Simulation summary

r2SCAN gives a Zn atom (bonded to 5 O; to 4 O without the defect; 3.02 Å from the defect) at an O vacancy (charge +2; the missing O was bonded to 2 In and 2 Zn; nearest metals Zn at 2.0 Å, Zn at 2.4 Å, In at 2.4 Å, In at 2.7 Å and Zn at 3.0 Å) in amorphous indium gallium zinc oxide with an atomic ratio of In:Ga:Zn = 5:1:6 (remark: not checked against measurements; a learned potential made the glass; without the cell's charged background, about 0.2 eV higher per unit of positive charge; with the core hole its sign may differ) an initial-state Zn 1s binding-energy shift (relative to its element's mean in the defect-free film) of -0.07 eV and an initial-state Zn 1s binding-energy shift (relative to the same atom without the defect) of -0.06 eV. r2SCAN predicts that a Zn atom (neighbours O at 2.02, 2.04, 2.08, 2.13, 2.35 and 2.36 Å; nearest metal Zn at 2.71 Å; 2.47 Å from the defect) at interstitial H (charge +1; as a hydroxyl; nearest metals Zn at 2.4 Å, Zn at 2.4 Å, Zn at 2.5 Å, Zn at 2.7 Å and Zn at 2.8 Å) in amorphous indium gallium zinc oxide with an atomic ratio of In:Ga:Zn = 1:1:4 (remark: not checked against measurements; a learned potential made the glass; without the cell's charged background, about 0.2 eV higher per unit of positive charge; with the core hole its sign may differ) has an initial-state Zn 1s binding-energy shift (relative to its element's mean in the defect-free film) of -0.53 eV and an initial-state Zn 1s binding-energy shift (relative to the same atom without the defect) of -0.32 eV.